Computed values

crystal; space group; case; functional; remark; result
LiMgPdSn; F-43m, #216; -; vdW-DF-cx; -; "density of states within about 0.2 eV of the Fermi level 0.270 states/eV per atom; mean Fermi velocity 9.771 10⁵ m/s; shear modulus (Hill average) 38.47 GPa; Young's modulus (Hill average) 98.56 GPa; elastic constant C11 98.81 GPa; elastic constant C12 63.16 GPa"
CuSn4; Ccce, #68; (001) in-plane biaxial strain of -2%; DFT (PBE); doubtful; density of states within about 0.2 eV of the Fermi level 0.440 states/eV per atom
rutile RuO2; -; -; AM05; -; density of states within about 0.2 eV of the Fermi level 0.565 states/eV per atom
Ba2TiTaO6; P4/mmm, #123; (001) in-plane biaxial strain of -3%; DFT (PBE); -; "density of states within about 0.2 eV of the Fermi level 0.224 states/eV per atom; energy relative to the unstrained cell 29.58 meV/atom; mean in-plane stress, positive in tension -12.44 GPa"
BiGaSb2Te6; R3m, #160; -; vdW-DF-cx; -; density of states within about 0.2 eV of the Fermi level 0.173 states/eV per atom
InFeNP; Pmm2, #25; +3% biaxial strain parallel to (001), zero out-of-plane strain; rev-vdW-DF2; -; "density of states within about 0.2 eV of the Fermi level 0.602 states/eV per atom; mean Fermi velocity 3.336 10⁵ m/s"
BaSrRu2O6; Amm2; +0.5% biaxial strain in the (010) plane; DFT (PBEsol); -; "density of states within about 0.2 eV of the Fermi level 0.625 states/eV per atom; energy relative to the unstrained cell 0.624 meV/atom; mean in-plane stress, positive in tension 1.836 GPa"
rock-salt YBi; Fm-3m; -; DFT (PBE); -; density of states within about 0.2 eV of the Fermi level 0.150 states/eV per atom
Nd2BiO2; I4/mmm; +2% biaxial strain in the (001) plane, other dimensions held; DFT (PBEsol); -; "density of states within about 0.2 eV of the Fermi level 2.196 states/eV per atom; spin polarisation near the Fermi level 93.13 %; largest spin moment on one atom 2.910 μB; energy relative to the unstrained cell 7.601 meV/atom; mean in-plane stress, positive in tension 3.105 GPa"
ThCr2Si2-type Co2ScSi2; -; -; DFT (PBEsol); -; density of states within about 0.2 eV of the Fermi level 0.528 states/eV per atom
Nb2Ti3N5; I4/mmm, #139; +1% strain applied along the [100] axis; DFT-LDA; -; "density of states within about 0.2 eV of the Fermi level 0.429 states/eV per atom; energy relative to the unstrained cell 1.358 meV/atom; uniaxial stress, positive in tension 4.393 GPa"
ReSSe; -; sheet; DFT (PBE); -; "density of states within about 0.2 eV of the Fermi level 0.713 states/eV per atom; mean in-plane Young's modulus of the sheet 83.17 N/m"
NbTeSe; -; 2D slab; DFT (PBEsol); -; density of states within about 0.2 eV of the Fermi level 1.022 states/eV per atom
AuBSi; P63/mmc; -; RPBE; -; density of states within about 0.2 eV of the Fermi level 0.153 states/eV per atom
Cu2Ge2Se2TeS; Pm; -; optB88-vdW; -; density of states within about 0.2 eV of the Fermi level 0.470 states/eV per atom
MoAs; I4_1md, #109; -; r2SCAN+rVV10; -; "density of states within about 0.2 eV of the Fermi level 0.654 states/eV per atom; mean Fermi velocity 3.663 10⁵ m/s"